Calculated properties

formula  space group  system  theory  remark  result  measured
β-silicon nitride  -  rhodium interstitial, net spin 1 μB at charge +2 and 2 μB at charge +1  DD-r2SCAN + one-dimensional multiphonon theory with HSE06 coupling  a lower electronic state was found; other routes probably dominate; such values missed their lab check badly, and real capture can be far faster  hole-capture cross section of the +1 charge state at room temperature, direct multiphonon process 1.8e-21 cm²  -
hydrolysis of the Si–O bond in Si(OH)₃-OSn(OH)₃ (tin silicate cluster model) by water in aqueous solution  -  3 further explicit waters, in pure water, associative path  ωB97M-V/SMD//B3LYP-D4  this method missed its lab check; the metal has fewer neighbors than in many solids, so may react far more easily than its film; the metal may hold too few waters; forms with a further bridge, which can be much lower, were left out  gas-phase ΔE_el part of the activation Gibbs energy at 25 °C 72.2 kJ mol⁻¹; continuum solvation contribution to the Gibbs energy of activation at 25 °C -4.5 kJ mol⁻¹; zero-point energy contribution to the Gibbs free energy of activation at 25 °C -6.2 kJ mol⁻¹; thermal enthalpy contribution to the Gibbs free energy of activation at 25 °C -3.4 kJ mol⁻¹; entropic component of the activation free energy (−TΔS, 25 °C) 6.8 kJ mol⁻¹  -
rock-salt niobium monocarbide  Fm-3m  -  RPBE  not checked against measurements  electron-phonon coupling constant λ 0.922; transport EPC constant λ_tr 1.23; Allen-Dynes logarithmic average phonon frequency 24.9 meV  electron–phonon coupling constant = 0.61
the reaction CH3C* → CH3* + C* on Si-terminated C49-TiSi2(021) (axes a < c < b)  -  -  rev-vdW-DF2  not checked against measurements  surface reaction energy ΔE, each adsorbate in its own cell -0.40 eV  -